Crystal  Case  Functional  Result
the product complex of the gas-phase protolysis MnCp2 + HI → MnCpI + CpH  sextet  ωB97X-D3(BJ)  r_H–C (bond formed during the reaction) 1.10 Å; Mayer bond order for the hydrogen–carbon bond established in the course of the reaction 0.91
product complex of the gas-phase silylation TaCp(CO)4 + SiH4 → Ta(SiH3)(CO)4 + CpH  spin singlet  ωB97X-D3(BJ)  r_H–C (bond formed during the reaction) 1.10 Å; Mayer bond order for the hydrogen–carbon bond established in the course of the reaction 0.96
first-order saddle point on the gas-phase protolysis pathway from AlH₂(CH₃) + H₂ to AlH₃ + CH₄  S = 0 pathway  ωB97X-D3(BJ)  length of the developing hydrogen–carbon bond 1.48 Å; Mayer bond order between the bond-forming H and C atoms 0.30